Computed values

1. (100) Na2CdSiSe4 surface in I-4, d_slab = 6.7 Å: HSEsol ionization potential (IP) 6.1 eV